compound; symmetry; method; Im ε_inter at ħω = 0.5 eV; Im ε_inter at ħω = 0.75 eV; Im ε_inter at ħω = 1 eV; Im ε_inter at ħω = 1.25 eV; Im ε_inter at ħω = 1.5 eV; Im ε_inter at ħω = 2 eV
Mg2Hf2Ir3; R-3m; DFT-r2SCAN; 59; 43; 41; 27; 19; 16